Simulation summary

According to LDA, In2AsP (Imm2) has an electronic density of states near the Fermi level (within about 0.4 eV) of 0.471 states/eV per atom.
According to PBEsol, rhombohedral Zr4Ru2NiGa (R-3m) (ε_[0001] = +1.6%, uniaxial) has a cell volume per atom of 17.1 Å3/atom.
According to HSE06, LuNbN2 (P63/mmc) has a computed smallest direct gap of 0.767 eV.
According to HSEsol, chalcopyrite AgInTe2 (-0.5% (100) biaxial strain) has a computed smallest direct gap of 0.872 eV. In the lab, unstrained AgInTe2 (I-42d) shows a smallest direct gap of 1.12 eV (300 K, absorption).
At the PBEsol+SOC level, trigonal FeNi2Co9N3 (P-3m1) shows a magnetic moment per atom of 1.15 μ_B/atom.
At the MACE-MPA-0 (machine-learned potential) level, tetragonal MnCo5Ga4 (P4/mmm) shows a bulk modulus B_0 of 172 GPa.
At the PET-MAD-S 1.6 (machine-learned potential) level, orthorhombic CdZn3S3Se (Amm2) shows an E_form of -0.90 eV/atom.
At the PET-OMat-S (machine-learned potential) level, tetragonal PdFe2CoNi (P4mm) shows a shear modulus (VRH average) of 53.18 GPa, a Hill Young's modulus E_H of 144.0 GPa, a stiffness matrix element C11 of 206.2 GPa, a stiffness matrix element C12 of 121.6 GPa, a stiffness matrix element C13 of 157.9 GPa and a stiffness matrix element C33 of 194.3 GPa.
According to PBEsol, tetragonal Sc2Ir11AuIn2 (I4/mmm) has an electronic density of states near the Fermi level (within about 0.4 eV) of 0.933 states/eV per atom.
At the PBEsol level, CaLaRu4Ge4 (P4/mmm) shows a bulk modulus B_0 of 123 GPa.
At the r²SCAN+D3(BJ) level, rhombohedral Sb4Se3 (R-3m) shows a shear modulus (VRH average) of 21.45 GPa, a Hill Young's modulus E_H of 53.72 GPa, a stiffness matrix element C11 of 91.27 GPa, a stiffness matrix element C12 of 27.76 GPa, a stiffness matrix element C13 of 25.60 GPa and a stiffness matrix element C33 of 31.81 GPa.
At the r²SCAN-L level, rhombohedral Li2CaPbCl6 (R3) (ε_[0001] = +1.5%, uniaxial) (remark: doubtful) shows a direction-averaged hole mass m_h (harmonic mean) of 2.833 m₀.
According to HSE06, RuPt3Al4 (P4/mmm) has an electronic density of states near the Fermi level (within about 0.2 eV) of 0.227 states/eV per atom.
At the HSE06 level, cubic RbNaMnH6 (F-43m) shows a maximum local spin moment of 3.236 μ_B.
According to HSE06, CrGaF6 (R-3) (on the lattice of CrAlF6) has a magnetic moment per atom of 0.38 μ_B/atom.
At the PBEsol+DMFT level, tetragonal Mn2RuAuSb2 (P-4m2) (ε_[110] = +3%, uniaxial) shows a largest long-lived d-shell local moment in the paramagnetic state of 3.780 μ_B and a maximum instantaneous local moment of a d shell of 3.894 μ_B.